Simulation summary

crystal, system, theory, remark, initial-state O 1s core-level shift (CLS) from the mean O binding energy in the defect-free film [eV], "O 1s binding energy shift in the initial-state approximation, relative to the same atom without the defect [eV]"
InGaZnO4 in the amorphous phase, "O atom (bonded to 3 In; to 4 In without the defect; 3.77 Å from the defect) at an O vacancy (charge +2; the missing O was bonded to 2 In and 2 Zn; nearest metals Zn at 2.2 Å, In at 2.4 Å, In at 2.4 Å, Ga at 3.0 Å and Zn at 3.5 Å)", r²SCAN, "not checked against measurements; a learned potential made the glass; includes a lasting rearrangement of the glass; without the cell's charged background, about 0.2 eV higher per unit of positive charge; with the core hole its sign may differ", -0.57, -0.21
amorphous In-Ga-Zn oxide (In:Ga:Zn = 1:3:2), "O atom (bonded to 2 Ga and 1 Zn; 3.62 Å from the defect) at interstitial H (charge +1; as a hydroxyl; nearest metals Zn at 2.4 Å, Zn at 2.5 Å, Ga at 2.6 Å, Zn at 2.7 Å and In at 2.7 Å)", r²SCAN, "not checked against measurements; a learned potential made the glass; without the cell's charged background, about 0.2 eV higher per unit of positive charge; with the core hole its sign may differ", -0.32, 0.00